AgMoO2(PO4) in P21/c, Ta substitutional on Mo, Wyckoff position 4e at (0.38, 0.6, 0.13) by r2SCAN with HSE06 band edges => acceptor ionization energy (-1/0) 1.29 eV, E_CBM - E(-1/0) 2.06 eV